Calculated properties

Sr2 Zn3 [Immm, No. 71]
functional: r2SCAN+D4
N(E) within ~0.2 eV of EF: 0.533 states/eV per atom

Ca3 S2 Sr1 Te2 [Cmmm, No. 65]
functional: DFT (PBEsol)
V/N: 28.1 Å3/atom